First-principles data

r2SCAN meta-GGA gives MgB2O7H6 [P42/n] an electron DOS effective mass of 0.54 m_e, an effective density of states at the conduction band edge at 300 K of 9.9e+18 cm^-3, an energy separation to the next conduction band of 1.69 eV, an effective hole mass of 8.3 m_e, a density-of-states mass md* for holes of 7.3 m_e and an effective density of states at the valence band edge at 300 K of 5e+20 cm^-3.
r2SCAN+rVV10 gives potassium mercury scandium chloride (KHgScCl6) [P-31c] an electron DOS effective mass of 2.8 m_e, an effective density of states at the conduction band edge at 300 K of 1.1e+20 cm^-3, an energy separation to the next conduction band of 0.00 eV, an effective hole mass of 9.9 m_e, a density-of-states mass md* for holes of 20 m_e and an effective density of states at the valence band edge at 300 K of 2.2e+21 cm^-3.
r2SCAN+U gives LiMnC2O6 [P-1] an electron DOS effective mass of 12 m_e, an effective density of states at the conduction band edge at 300 K of 1.1e+21 cm^-3, a splitting between the lowest CB and the next like-spin CB of 1.99 eV, an effective hole mass of 11 m_e, a density-of-states mass md* for holes of 15 m_e and an effective density of states at the valence band edge at 300 K of 1.5e+21 cm^-3.
r2SCAN+rVV10 predicts that cesium rubidium selenide (CsRbSe5) [Cm] has an electron DOS effective mass of 1.0 m_e, an effective density of states at the conduction band edge at 300 K of 2.6e+19 cm^-3, an energy separation to the next conduction band of 0.60 eV, an effective hole mass of 0.60 m_e, a density-of-states mass md* for holes of 0.76 m_e and an effective density of states at the valence band edge at 300 K of 1.7e+19 cm^-3.
r2SCAN meta-GGA gives calcium niobium oxide (CaNb2O6) [C2/m] an electron DOS effective mass of 1.9 m_e, an effective density of states at the conduction band edge at 300 K of 6.4e+19 cm^-3, an energy separation to the next conduction band of 0.40 eV, an effective hole mass of 1.9 m_e, a density-of-states mass md* for holes of 3.5 m_e and an effective density of states at the valence band edge at 300 K of 1.6e+20 cm^-3.
r2SCAN+U gives strontium manganese oxide (SrMnO4) [P21/c] an electron DOS effective mass of 7.1 m_e, an effective density of states at the conduction band edge at 300 K of 4.7e+20 cm^-3, a splitting between the lowest CB and the next like-spin CB of 0.00 eV, a separation between Ec↑ and Ec↓ of 1.00 eV, an effective hole mass of 3.6 m_e and a density-of-states mass md* for holes of 4.1 m_e.
r2SCAN+rVV10 predicts that C18H10O4 [P-1] has an electron DOS effective mass of 2.5 m_e, an effective density of states at the conduction band edge at 300 K of 1e+20 cm^-3, an energy separation to the next conduction band of 1.12 eV, an effective hole mass of 1.0 m_e, a density-of-states mass md* for holes of 2.6 m_e and an effective density of states at the valence band edge at 300 K of 1.1e+20 cm^-3.
r2SCAN meta-GGA gives rubidium calcium cerium oxide (Rb2CaCeO4) [P2/m] an electron DOS effective mass of 22 m_e, an effective density of states at the conduction band edge at 300 K of 2.5e+21 cm^-3, an energy separation to the next conduction band of 0.12 eV, an effective hole mass of 2.1 m_e, a density-of-states mass md* for holes of 2.7 m_e and an effective density of states at the valence band edge at 300 K of 1.1e+20 cm^-3.